{"formula": "a-InGaZnO4 (cooling rate 3 K/ps)", "case": "Ga atom (neighbours O at 1.81, 1.91 and 1.96 Å; nearest metal Zn at 3.05 Å; 1.8 Å from the defect) with the most spin in its sphere at an O vacancy (charge +1; the missing O was bonded to 2 Ga and 1 Zn; nearest metals Ga at 1.8 Å, Zn at 2.0 Å, Ga at 2.6 Å, Ga at 3.0 Å and Zn at 3.5 Å)", "xc": "LAK on r2SCAN geometries", "remark": "a learned potential made the glass; this form is never the stable one in HSE06", "net s spin on the atom (in its PAW sphere) [electrons]": 0.140, "net p spin on the atom (in its PAW sphere) [electrons]": 0.113, "net d spin on the atom (in its PAW sphere) [electrons]": 0.001}